- TeOCl⁺ + Cl dissociation pathway of isolated TeOCl2⁺: ωB97M-V//ωB97X-D3(BJ) (remark: not checked against measurements) dissociation energy at 0 K 1.59 eV
- gas-phase dissociation SiH3(OEt)⁺ → SiH3⁺ + OEt: ωB97M-V//ωB97X-D3(BJ) (remark: not checked against measurements; a structure keeps a stray imaginary mode) dissociation energy at 0 K 2.75 eV
- the gas-phase dissociation SbO(OH)2⁻ → SbO(OH) + OH⁻: ωB97M-V//ωB97X-D3(BJ) (remark: not checked against measurements) dissociation energy at 0 K 3.56 eV
- gas-phase dissociation HNO3⁻ (much stretched) → HONO + O⁻, parent molecule: nitric acid: ωB97M-V//ωB97X-D3(BJ) (remark: not checked against measurements) dissociation energy at 0 K 2.47 eV
- neutral loss of FeO from rearranged gaseous FeO2⁺ yielding O⁺: ωB97M-V//ωB97X-D3(BJ) (remark: not checked against measurements; unsure, as CCSD(T) disagrees; spin-contaminated; lacks the spin-orbit correction) dissociation energy at 0 K 8.26 eV
- bond cleavage in isolated CF3SF5⁻ giving SF5⁻ + CF3, parent molecule: trifluoromethylsulfur pentafluoride: ωB97M-V//ωB97X-D3(BJ) (remark: not checked against measurements) dissociation energy at 0 K 0.16 eV
- reaction ReO2Cl3⁺(g) → ReO2Cl2(g) + Cl⁺(g): ωB97M-V//ωB97X-D3(BJ) (remark: not checked against measurements) dissociation energy at 0 K 4.34 eV
- H⁻ formation from gas-phase CHI⁻ by neutral loss of CI: ωB97M-V//ωB97X-D3(BJ) (remark: not checked against measurements) dissociation energy at 0 K 4.45 eV
- TaClBr⁺ + Cl dissociation pathway of isolated TaCl2Br⁺: ωB97M-V//ωB97X-D3(BJ) (remark: not checked against measurements) dissociation energy at 0 K 4.99 eV
- the gas-phase dissociation PH(OH)⁺ → PH⁺ + OH: ωB97M-V//ωB97X-D3(BJ) (remark: not checked against measurements) dissociation energy at 0 K 5.63 eV
- gas-phase dissociation SnEt3Cl⁻ → SnEt3⁻ + Cl: ωB97M-V//ωB97X-D3(BJ) (remark: not checked against measurements) dissociation energy at 0 K 2.88 eV
- gas-phase dissociation Te(OMe)2⁺ → Te(OMe)⁺ + OCH3: ωB97M-V//ωB97X-D3(BJ) (remark: not checked against measurements) dissociation energy at 0 K 2.67 eV